Simulation summary

Within HSE, an O vacancy close to the interface between SiO2 and the underlying Si3N4 (site in the amorphous SiO2 film, 5.1 Å off interface 1, CN = 2 (Si)) (remark: one site in one model; a metastable level; includes a wider rearrangement of the stack; not converged with the cell's size; this method missed its lab check) is found to have a transition level above valence band of amorphous Si3N4 (+2/+1) of 1.03 eV, a transition level below conduction band of amorphous Si3N4 (+2/+1) of 3.42 eV, a transition level above valence band of amorphous SiO2 (+2/+1) of 3.42 eV and a transition level below conduction band of amorphous SiO2 (+2/+1) of 4.06 eV.